Formula; Space group; System; Functional; Incompressibility [GPa]; lab value
monoclinic YScGa2O6; No. 14; -; MACE-MPA-0 (machine-learned potential); 138; -
hexagonal TaWNi6; No. 187; -; PET-OMat-S (machine-learned potential); 236; -
trigonal In3P2As; No. 156; -; MACE-MPA-0 (machine-learned potential); 63; -
cubic PbTiO3; -; starting from the Pm-3m structure; PBEsol; 190; PbTiO3 (tetragonal perovskite, P4mm): bulk modulus = 82.4 GPa (powder, 298 K, Birch-Murnaghan fit, K0' fixed at 4, diamond-anvil X-ray diffraction)